Computed values

formula & symmetry & system & theory & remark & result \\
\hline
GaAlP2 & P21/m & - & PBEsol & - & energy of formation -0.3 eV/atom \\
Al3P2As & Pm & - & PBEsol & - & theoretical widest gap near the Fermi level 1.181 eV; theoretical gap between filled and empty levels 1.181 eV \\
Al$_4$Ca$_2$GePd$_3$ & #115 & - & r2SCAN+rVV10+SOC & - & density of states within about 0.4 eV of the Fermi level 0.431 states/eV per atom \\
Al$_3$Ca$_3$Sn$_2$Zn & #189 & (10$\bar{1}$0)-oriented surface, t$_{film}$ = 18.8 Å & HSE06 & - & theoretical band gap 0.0 eV \\
CoIr$_2$Ni & - & (100)-oriented film, with a thickness of about 7 Å & r²SCAN & doubtful & work function 5.1 eV \\
CoFeNi$_2$Pt$_4$ & #139 & (100)-oriented surface, t$_{film}$ = 9.5 Å & PBEsol & - & net moment 0.9 μB/atom \\
CaO$_8$SrY$_4$ & #216 & - & OFR2 & - & hole mass (harmonic mean over directions) 1.596 m_e; energy of mixing from SrY2O4 and CaY2O4 in the Fd-3m structure 2.328 meV/atom \\
Co$_5$Ni & #189 & (10$\bar{1}$0)-oriented surface, t$_{film}$ = 11.1 Å & PBEsol & - & density of states within about 0.2 eV of the Fermi level 1.024 states/eV per atom; spin polarisation near the Fermi level -70.06 %; largest spin moment on one atom 1.919 μB \\